Task: estimate the a mean-field microkinetic model on r²SCAN+rVV10//rev-vdW-DF2 (worse than guessing on published processes) result for thermal ALD of Ru on Ru(0001) using (ethylbenzene)(1,3-cyclohexadiene)Ru(0) followed by (CH3)2NNH2 (doses: 10 Pa for 2 s then 100 Pa for 10 s, with 5 s purges, PhEt: ethylbenzene, chd: 1,3-cyclohexadiene) (remark: this model missed its lab check; the model has no sink for the precursor's carbon, so any that stays limits growth; no growth of Ru, with solid C favoured; that may be false, as this functional puts deposition too far uphill; not yet steady).
Answer: net per-cycle Ru growth at 100 °C 0.00 atoms/nm²